Computed values

ZrVH3 in Cmcm, lattice parameters set to ZrCoH3 values; DFT-PBEsol; density of states within about 0.2 eV of the Fermi level: 0.538 states/eV per atom